electron-impact ion-pair formation from gas-phase SiH₂(NSi₂H₆) giving SiH(NSi₂H₆)⁺ and H⁻ by ωB97M-V//ωB97X-D3(BJ) (remark: not checked against measurements) => thermochemical threshold energy at 0 K 9.60 eV
low-density amorphous InGaZnO₄ (4.75 g/cm³), O atom (bonded to 2 In and 1 Zn; 3.56 Å from the defect) at interstitial H (charge +1; as a hydroxyl; nearest metals In at 2.6 Å, In at 2.6 Å, In at 3.0 Å, Ga at 3.0 Å and Zn at 3.3 Å) by DFT-r2SCAN (remark: not checked against measurements; a learned potential made the glass; without the cell's charged background, about 0.2 eV higher per unit of positive charge; with the core hole its sign may differ) => initial-state O 1s binding-energy shift (relative to its element's mean in the defect-free film) -0.26 eV, initial-state O 1s binding-energy shift (relative to the same atom without the defect) 0.11 eV
diamond(111), with one H on each top C atom, reaction C-H* + HfCl4 → C-HfCl3* + HCl (ligand exchange on a hydrogen-ended surface), 0.88 nm² cell by RPBE//r²SCAN+rVV10 (remark: not checked against measurements) => adsorption energy before reaction (negative if bound) 0.20 eV, reaction energy (from the separated reactants to the separated products) 3.22 eV, reaction energy (from the separated reactants to the adsorbed products, before desorption) 3.27 eV, desorption energy of the gaseous product -0.05 eV
tetragonal (P42/nmc) Hf₀.₅Zr₀.₅O₂:Ba with Ba at a cation-site fraction of 3.12% and compensating V_O at an O-site fraction of 1.56%, stress-free, one quasi-random Zr16Hf15BaO63 cell by HSE06 on r²SCAN+rVV10 geometries (remark: not checked against measurements; the tetragonal cell is distorted, and is tetragonal only on average) => calculated band gap (counting any defect levels) 5.6 eV
Si-N acid hydrolysis in SiH(NH₂)₂-NHSiH₃ (cluster model of H-rich nitride or polysilazane, etchant: H₃O⁺, solvent: water), 3 further explicit waters, etchant at 1 mol/L, an alternative to the lowest path found, associative path by ωB97M-V/C-PCM//B3LYP-D4 (remark: this method missed its lab check; ωB97M-V's Si-N barriers are far below those from measured etch rates) => Gibbs energy barrier at 25 °C (largest rise from the reactants or any minimum reached first) 90.8 kJ/mol
gas-phase reaction RuBr → Ru + Br by a collision-limit estimate on ωB97M(2)//PBE0-D3(BJ) (remark: not checked against measurements; spin-orbit coupling is treated only roughly) => log10 of an upper bound on the high-pressure rate constant in s⁻¹ (200 °C) -18.7, log10 of an upper bound on the high-pressure rate constant in s⁻¹ (300 °C) -12.9, log10 of an upper bound on the high-pressure rate constant in s⁻¹ (400 °C) -8.8
gas-phase dissociative electron attachment e⁻ + RuMeF → RuMe + F⁻ by B2GP-PLYP-D3(BJ)//ωB97X-D3(BJ) (remark: not checked against measurements) => thermochemical threshold energy at 0 K 1.17 eV
bond cleavage in NH₃* to yield NH₂* and H* on Ir(111) with an acetylacetonate adlayer of 1.9 ligands nm⁻², 1.61 nm² cell, acac: acetylacetonate by RPBE//rev-vdW-DF2 (remark: not checked against measurements) => reaction energy (each species adsorbed separately) 0.40 eV
CH₃C(CH₃)NH* → CH₃C(CH₃)N* + H* on the Al-terminated Al₃Ta(110) surface by r²SCAN+rVV10//rev-vdW-DF2 (remark: the same calculation in rev-vdW-DF2 missed its lab check; a structure isn't fully relaxed; the program warned about an electronic state) => activation barrier from the adsorbed reactant 1.09 eV, energy of the transition state relative to the gas-phase reactant -0.26 eV
methylated amorphous SiO₂ as a model for SiOCH, with 2.8 Si–CH₃ nm⁻² and 1.4 OH nm⁻², reaction O-[C3H9Si]* + RuCp2 → O-Ru(C5H5)* + [C3H9Si]C5H5 (RuCp2 = bis(cyclopentadienyl)ruthenium) at a full inhibitor layer of (dimethylamino)trimethylsilane (bound by SiMe3(NMe2) + H* → SiC3H9* + C2H7N; 0.7 per nm²), 1.45 nm² cell, gas at 10 Pa by transition-state theory on r²SCAN+rVV10 (remark: not checked against measurements; a higher saddle may lie on the way; from a constrained structure, not a true saddle; one patch of a glass that a learned potential made; the slab may have a lower form; with estimated vibrations) => log10 of the prefactor of the reaction from the adsorbed state in s⁻¹ (250 °C) 12.0, log10 of the rate constant of the reaction from the adsorbed state in s⁻¹ (250 °C) -21.4
cubic Al (Fm-3m, No. 225), cleavage fracture on a (111) plane decorated with Co_Al substitutional defects, 3.63 Co per nm² or 1 per 4 primitive cells of the plane, neutral cell, cut between atomic planes 2.30 Å apart by RPBE on rescaled r²SCAN geometries (remark: the same calculation in r2SCAN missed its lab check; may be of another magnetic state) => change in the relaxed work of separation per Co atom (its segregation energy from the crystal to the new surface, negative if it embrittles) 0.29 eV, relative change in the relaxed work of separation (from the pure crystal's) 10.8 %
the reaction Al(CH3)2* + MoCl5* → Al(CH3)2Cl* + MoCl4* on Mo(111) by harmonic transition-state theory on rev-vdW-DF2 (remark: this method missed its lab check on barriers; no saddle was found on the path; further bonds break past the saddle) => log10 of the backward rate constant in s⁻¹ (300 °C, per site at unit coverages) 7.6
additional Cl atom in a-Ti₃₇Al₂₇C₃₆, in one cell, at the highest saddle of the easiest endless path, with nearby atoms Al 2.35, Al 2.44, Ti 2.46, Ti 2.47, Ti 2.86 Å away, without zero-point energy by DFT-r2SCAN (remark: not checked against measurements; a site's energy may be too low, if the glass itself settled; a most stable site has a host atom moved to another place, and a lower one may have been missed; for H in metallic glasses such barriers are mostly above the measured ones; a learned potential made the glass) => activation energy of diffusion 2.14 eV
dissociative electron capture by gaseous ScHCl₂ to give ScHCl⁻ and atomic chlorine by r²SCAN-D4//ωB97X-D3(BJ) (remark: not checked against measurements) => thermochemical threshold energy at 0 K 4.18 eV
the gas-phase dissociative electron attachment e⁻ + MoO2EtCl → MoO2Cl⁻ + C2H5 by PBE0-D3(BJ)//ωB97X-D3(BJ) (remark: not checked against measurements; a ground state's spin is unsure) => thermochemical threshold energy at 0 K 0.34 eV
conversion of H₂O and Si(OH)(SiH₃)₂(OSiH₃) to Si(OH)₂(SiH₃)(OSiH₃) and SiH₄ in an aqueous medium, undissociated molecules at 1 mol/L in pure water, no explicit solvent by PBE0-D3(BJ)/SMD//B3LYP-D4 (remark: checked against only a few measurements) => Gibbs energy of reaction at 25 °C -106.6 kJ/mol